Computed values

formula & space group & case & theory & result & expt. \\
\hline
LiCd2AlTe4 & I-4 & - & r²SCAN+rVV10 & Pugh's ratio B/G 2.61; compressional wave velocity 3.34 km/s; v_t 1.68 km/s; average sound velocity 1.89 km/s; Θ_D 178 K; minimal lattice thermal conductivity (k_min) 0.37 W/m-K & - \\
monoclinic SnLa2Si & P2_1/m, monoclinic & 119Sn Mössbauer spectrum & DFT-r2SCAN & δ(Sn) relative to CaSnO3 or SnO2 1.92 mm/s; quadrupolar splitting for Sn 1.44 mm/s; Sn-site V_zz -16.2 ×10²¹ V/m²; asymmetry parameter of the electric field gradient at Sn 0.65 & - \\
Li2Cu5Si4O14 & P-1 & - & r²SCAN+U & Li-site V_zz -0.087 ×10²¹ V/m²; asymmetry parameter of the electric field gradient at Li 0.52; Li quadrupolar coupling constant C_Q (absolute value) 0.084 MHz; highest Li NQR frequency 0.044 MHz & - \\
tetragonal Al2ZnCu5 & P4/mmm, tetragonal & - & DFT-r2SCAN & dip position in the reflection spectrum 590 nm; reflectance at the dip 26 % & - \\
orthorhombic CeTe2Se & Cmcm, orthorhombic & - & r²SCAN+rVV10 & nearest-neighbour bond length d(Ce–Se) 2.99 Å; NN Te–Te separation 3.04 Å & - \\
InPO4·H2O & P-1 & - & DFT-r2SCAN & effective mass of electrons 0.47 m0 & - \\
half-Heusler BiPtY & - & - & r²SCAN+rVV10 & Y 4d electron count per atom (filled states) 2.1; centre of gravity of the occupied Y 4d states with respect to the Fermi energy -2.99 eV; Pt 5d electron count per atom (filled states) 9.0; centre of gravity of the occupied Pt 5d states with respect to the Fermi energy -3.81 eV; Bi 6s electron count per atom (filled states) 1.7; centre of gravity of the occupied Bi 6s states with respect to the Fermi energy -11.81 eV & - \\
rhombohedral ZrHfGe2 & R-3m, rhombohedral & - & DFT-r2SCAN & Zr quadrupolar coupling constant C_Q (absolute value) 1.12 MHz; highest Zr NQR frequency 0.336 MHz; Ge-site V_zz 0.10 ×10²¹ V/m²; asymmetry parameter of the electric field gradient at Ge 0.00; Ge quadrupolar coupling constant C_Q (absolute value) 0.483 MHz; highest Ge NQR frequency 0.081 MHz & - \\
hexagonal NiLa6Ge2 & P-62m, hexagonal & - & DFT-r2SCAN & L* (CIELAB colour) 78; a* 1; yellowness (b*) -1; C*_ab 2 & - \\
InSnVBr6 & P312 & - & r²SCAN+U+rVV10 & effective mass of conduction electrons within the a–b plane 2.3 m0; c-axis electron effective mass 16 m0 & - \\
Ca3N2 & Pbcn & - & DFT-HSE06 & calculated bandgap 2.26 eV & Ca3N2 (α, anti-bixbyite, Ia-3): band gap = 1.55 eV \\
cubic Mn3MgCu2O8 & P4_332, cubic & - & r²SCAN+U & V/N 10.2 A^3/atom & - \\